Computed values

We ran r2SCAN on an In atom (neighbours O at 2.10, 2.13, 2.16, 2.25 and 2.39 Å; nearest metal Zn at 3.19 Å; 3.67 Å from the defect) at an O vacancy (charge +1; the missing O was bonded to 1 In, 1 Ga and 2 Zn; nearest metals Ga at 2.0 Å, In at 2.1 Å, Zn at 2.7 Å, Zn at 2.8 Å and In at 3.3 Å) in low-density non-crystalline InGaZnO₄ (mass density 4.75 g/cm³) (remark: a learned potential made the glass; this form is never the stable one in HSE06) and found that its s contribution to the local spin moment in the PAW sphere is 0.025 electrons, its n_p↑ − n_p↓ within the atomic PAW sphere is 0.020 electrons and its net spin of d character in the atom's projector augmented-wave sphere is 0.009 electrons.